DFT results

compound & symmetry & case & theory & remark & result \\
\hline
Mo₃Fe₃Al₂C₂ & P4̄m2 & neutral Al-on-Mo antisite (AlMo) (site 1 of 2), 30 atoms per supercell & DFT (r2SCAN) & - & D(E) averaged from about 0.4 eV below to about 0.4 eV above EF 0.653 states/eV per atom; near-EF spin polarization -30.64 %; net spin magnetization integrated over the cell 19.56 μB; largest on-site spin moment 2.299 μB \\
NbWTe₄ & P6̄m2 & neutral Te vacancy (VTe) (next to 3 Nb), 24 atoms per supercell, pure elements as reference & DFT-LDA & doubtful: it includes the strain energy of another functional's geometry & defect formation energy 2.21 eV \\